formula  symmetry  system  method  remark  result
N₂ on the clean TiN(111) surface, Ti-terminated  -  molecular adsorption, coverage 1.08 nm⁻²  RPBE  the same calculation in r2SCAN+rVV10 missed its lab check; the slab's magnetism is unchecked  adsorption energy (negative if bound) -2.33 eV
gaseous HfCl(NMe2)2  -  name: chlorobis(dimethylamido)hafnium  G0W0@ωB97X-D3(BJ)//ωB97X-D3(BJ)  not checked against measurements  E_B of occupied level 13 (numbered from the HOMO, degenerate levels grouped) 15.6 eV; E_B of occupied level 14 (numbered from the HOMO, degenerate levels grouped) 15.7 eV; E_B of occupied level 15 (numbered from the HOMO, degenerate levels grouped) 16.2 eV; E_B of occupied level 16 (numbered from the HOMO, degenerate levels grouped) 20.1 eV; E_B of occupied level 17 (numbered from the HOMO, degenerate levels grouped) 23.1 eV; E_B of occupied level 18 (numbered from the HOMO, degenerate levels grouped) 23.7 eV
the reaction HCOOH* → HCOO* + H* on Rh(211) precovered with 1.7 (MeCp) per nm²  -  1.78 nm² cell  RPBE//rev-vdW-DF2  the layer has a lower arrangement that the search missed  forward barrier E_a,fwd, referenced to the adsorbed reactant 0.24 eV; reverse barrier referenced to the products adsorbed separately 1.30 eV
Zn migration along the hcp Ru (10-12)[1-210] symmetric tilt GB  -  -  DFT-PBEsol  the same calculation in r2SCAN missed its lab check; may depend on the cell's width  migration energy of the Zn interstitial or interstitialcy along [1-210] 0.70 eV; migration energy of the Zn interstitial or interstitialcy along [10-1-1] 1.70 eV
amorphous InGaZnO_x (In/Ga/Zn molar ratio 2/1/3)  -  O atom (of a hydroxyl; neighbours Zn at 2.03 Å (which has 4 O), In at 2.16 Å (5 O), In at 2.41 Å (6 O); H at 1.019 Å; 1.02 Å from the defect) at interstitial H (charge +1; as a hydroxyl; nearest metals Zn at 2.4 Å, Zn at 2.4 Å, In at 2.7 Å, In at 2.8 Å and In at 2.8 Å), convolved with a 1 eV broadening function, energies calibrated on the observed peak of ZnO  r2SCAN with a full core hole  not checked against measurements; a learned potential made the glass  cross section at the 1st of 2 maxima in the O K-edge NEXAFS spectrum 0.83 Mb; absolute height of the 2nd of 2 peaks in the oxygen K-edge absorption spectrum 1.54 Mb
the product complex of the gas-phase ligand exchange Rh(Me-amd)(CO)2 + Si2H6 → RhH(CO)2 + CH3NC(CH3)N(CH3)SiH2SiH3  -  singlet; Me-amd: N,N'-dimethylacetamidinate  ωB97X-D3(BJ)  -  r_Si–N (bond formed during the reaction) 1.76 Å; Mayer bond order of the Si–N bond formed in the reaction 1.14
gaseous MoBrCl3  -  -  PBE0-D3(BJ)//ωB97X-D3(BJ)  the singlet is spin-contaminated, so the true gap may be twice this  E_S − E_T 35.0 kJ mol⁻¹
a-InGaO (In:Ga = 1:1)  -  O atom (bonded to 1 In and 2 Ga; 2.66 Å from the defect) at two interstitial H from a split H2 (charge 0; as one H on metal and a hydroxyl; the metals nearest to either H are In at 1.8 Å, Ga at 2.3 Å, In at 2.7 Å, In at 2.7 Å and In at 2.8 Å)  DFT (r2SCAN)  such values missed their lab check; a learned potential made the glass  ¹⁷O quadrupolar coupling constant C_Q 5.92 MHz; quadrupolar asymmetry 0.56
orthorhombic iridium monosilicide (IrSi)  Pnma  chlorine interstitial migration, along the [010] axis of maximum diffusivity  r2SCAN + harmonic transition-state theory  not checked against measurements; the small cell strains the interstitial, raising its energy; the small cell strains the saddle, raising its energy; most of the impurity would be trapped at vacancies, so a measured diffusivity would be lower  base-10 logarithm of the diffusivity D (m²/s) at 100 °C -21.5; base-10 logarithm of the diffusivity D (m²/s) at 400 °C -14.9; base-10 logarithm of the diffusivity D (m²/s) at 800 °C -12.0; diffusion activation energy Q (from the slope of the Arrhenius plot at 400 °C) 1.07 eV; common logarithm of the diffusion frequency factor D₀ in m²/s at 400 °C -6.9
hydroxylated m-HfO₂(-111) (2.3 terminal OH and 2.3 μ-OH per nm²)  -  band of the Hf-O stretch of OH bonded to Hf (mixed with the torsion of OH bonded to Hf; one mode per cell) at the reacting site before the step OH* + CF3COOH → O2CCF3* + H2O, in-plane cell area of 1.3 nm²  r2SCAN+rVV10  -  weight of the assigned motion in the band 75 %
reaction Ti(N(CH3)2)2Cl2* → Ti(N(CH3)2)2Cl* + Cl* on Si-terminated C54-TiSi2(111) precovered with 5.1 I per nm²  -  in-plane cell area 1.36 nm²  rev-vdW-DF2  this method missed its lab check on clean surfaces' barriers; the barrier may be too high, as the path starts above the reactants' lowest state; the layer rearranges into a higher form than its reference, and a lower one may exist; it binds differently on the clean surface  transition-state energy relative to that on the clean surface, both referenced to the gas phase 0.64 eV
aqueous [Ti(C6H6O7)(OH)(H2O)2]  -  distorted octahedral, doublet, ligand bound by 1 alcohol OH and 2 carboxyl O, protonated at carboxyl O and coordinated alcohol O; ligand, in any protonation state: citrate  ωB97M-V/SMD//B3LYP-D4 with no outer waters  -  E(HOMO) -8.020 eV; LUMO energy level (E_LUMO, potentially a diffuse state) 0.546 eV; ΔE_solv (continuum model) -253.4 kJ mol⁻¹; molecular electric dipole moment 20.83 D
Si0.5Ge0.5(100), with OH on each dimer's Si and H on its Ge, on alternate sides of the row  -  band of the antisymmetric Si-O stretch of O bonded to two Si (one mode per cell) at the reacting site after the step O-H* + SiMe3(NMe2) → O-SiMe3* + HNMe2, 1.2 nm² cell  DFT-PBEsol  not checked against measurements; one random arrangement of the alloy; the product may have lower forms  IR intensity per cell with the field normal to the surface 180 km/mol
(110) NiF₂ surface  -  reaction NiBr2* → Ni vacancy + NiBr2(g) at a top Ni atom (originally bonded to 5 F), surface area of 1.20 nm² per cell  ωB97M-V//r2SCAN+rVV10  not checked against measurements  desorption energy (E_des) of the etch product 4.72 eV
Ge(110)–H (one H per surface Ge) after uptake of 1.5 O per nm²  -  reaction O(g) → O(surface), surface area of 1.36 nm² per cell  rev-vdW-DF2//r2SCAN+rVV10  r2SCAN+rVV10 missed its lab check on metals  mean energy of reaction for building up this coverage from zero -5.70 eV
elementary step SiH₄* → SiH₃* + H* on NiSi(111) (Ni/Si termination, CO precoverage 8.6 nm⁻²)  -  in-plane cell area 1.16 nm²  r2SCAN+rVV10//rev-vdW-DF2  the same calculation in rev-vdW-DF2 missed its lab check on clean surfaces' barriers; the surface itself rearranges; the layer rearranges into a higher form than its reference, and a lower one may exist; the barrier may be too low, as DFT didn't follow the whole path; the clean surface's value is doubtful; it binds differently on the clean surface  transition-state energy relative to that on the clean surface, both referenced to the gas phase 0.95 eV